Computed values

r2SCAN+U gives orthorhombic terbium chromite an electron mass (along a) of 1.2 m_e, an electron mass (along c) of 1.2 m_e and an electron mass (along b) of 1.6 m_e.
r2SCAN+rVV10 gives tetragonal As5Ba8Se in No. 82 an electrons per atom (filled shells, Se 4p) of 5.4 and a band centre from the Fermi level (filled shells, Se 4p) of -2.28 eV.
r2SCAN+rVV10 gives tetragonal thallium indium ditelluride in No. 140 an electron mass (in the ab plane) of 0.24 m_e and an electron mass (along c) of 0.15 m_e.
r2SCAN meta-GGA gives NaLi3MnN3 in R-3 a net magnetic moment of 0.12 μB/atom.
r2SCAN shifted to the HSE06 gap gives trigonal Cs3Cu2F9Rb in No. 164 a theoretical onset above band gap of 0.03 eV, an onset of direct absorption at 10 per μm of 0.90 eV, a direct absorption at 589 nm of 0.055 per μm and an efficiency of an ideal solar cell 0.5 μm thick by direct absorption of 16.2 %.
r2SCAN meta-GGA gives tetragonal CCo2MgMn in No. 123 a colour CIELAB (L*) of 74, a colour CIELAB (a*) of 1, a colour CIELAB (b*) of 4 and a colour CIELAB (C*) of 4.
r2SCAN+rVV10 predicts that monoclinic Bi3SbSc4 in No. 13 has a states at Fermi level with spin-orbit coupling of 0.16 per eV per atom.
r2SCAN meta-GGA gives tetragonal InLa14Sc in No. 123 an electrons per atom (filled shells, In 5s) of 1.2, a band centre from the Fermi level (filled shells, In 5s) of -5.24 eV, an electrons per atom (filled shells, In 5p) of 2.1 and a band centre from the Fermi level (filled shells, In 5p) of -1.29 eV.
r2SCAN meta-GGA gives Sr2AlGe3 in Pnma a resistivity times mean free path along worst axis of 255 ×10⁻¹⁶ Ω m².
r2SCAN+rVV10 gives triclinic C2H8Cl2N4O2Zn in No. 2 an electrons per atom (filled shells, Zn 3d) of 10, a band centre from the valence band top (filled shells, Zn 3d) of -4.43 eV, an electrons per atom (filled shells, C 2p) of 1.6, a band centre from the valence band top (filled shells, C 2p) of -5.95 eV, an electrons per atom (filled shells, O 2p) of 4.9 and a band centre from the valence band top (filled shells, O 2p) of -3.03 eV.
r2SCAN meta-GGA predicts that Cs2AuBrF8 in Immm has a nearest neighbours (Br–F) of 1.91 Å, a nearest neighbours (Au–F) of 1.93 Å and a nearest neighbours (Cs–F) of 2.96 Å.
r2SCAN meta-GGA predicts that monoclinic Ba2O6SrTc in No. 14 has a plasma frequency of 0.33 eV, a rms Fermi velocity of 0.73 ×10⁵ m/s, a resistivity times mean free path of 368 ×10⁻¹⁶ Ω m², a lowest plasma frequency of 0.25 eV, a highest plasma frequency of 0.37 eV and a resistivity times mean free path along best axis of 292 ×10⁻¹⁶ Ω m².
r2SCAN meta-GGA predicts that tetragonal Be4B (tetraberyllium boride) in No. 129 has an electrons per atom (filled shells, B 2p) of 2.7 and a band centre from the Fermi level (filled shells, B 2p) of -4.16 eV.
r2SCAN meta-GGA predicts that Ni5As in C2/m has an elastic constant (C11) of 280 GPa, an elastic constant (C12) of 160 GPa, an elastic constant (C13) of 142 GPa, an elastic constant (C22) of 263 GPa, an elastic constant (C23) of 163 GPa and an elastic constant (C33) of 299 GPa.
r2SCAN meta-GGA predicts that BaCo2GeAs in I4mm has a states at the Fermi level of 0.50 per eV per atom.
r2SCAN meta-GGA gives InCr4Se8 in F-43m a magnetisation of 0.43 T and a spin polarisation at Fermi level of 100 %.